| Compound | Symmetry | System | Functional | Remark | Result |
|---|---|---|---|---|---|
| Ni5AgIn9 | P31m | - | SOGGA | - | N(E) within ~0.4 eV of EF 0.321 states/eV per atom |
| ordered TaW₂.₅Mo₀.₅ | #55 | neutral W monovacancy (site 2 of 3), 32-atom host supercell | GGA-PBEsol | - | N(E) within ~0.4 eV of EF 0.562 states/eV per atom |
| Ca3YPt4 | I4/mmm | neutral Y-on-Ca antisite (8-fold site), 32-atom cell | r2SCAN+SOC | doubtful | N(E) within ~0.4 eV of EF 0.328 states/eV per atom |
| InAlPt₅Pd | #71 | - | r2SCAN+D3(BJ) | - | N(E) within ~0.4 eV of EF 0.639 states/eV per atom; energy of mixing ΔE_mix (reference states: Pd₆AlIn and Pt₆AlIn, both in space group Fm3̄m) -4.692 meV/atom |
| B2 AlNi | - | Mg dopant on a Ni site, 1/16 substitution | LDA | - | N(E) within ~0.4 eV of EF 0.411 states/eV per atom |
| SnPd₅Te₂ | - | isolated sheet | GGA-PBEsol | - | N(E) within ~0.4 eV of EF 0.443 states/eV per atom |
| ordered Sn₀.₂Ge₀.₄Si₀.₄ | #44 | - | GGA-PBEsol | - | N(E) within ~0.4 eV of EF 0.062 states/eV per atom |
| In₃Ca | #194 | - | HSE12s | - | N(E) within ~0.4 eV of EF 0.457 states/eV per atom |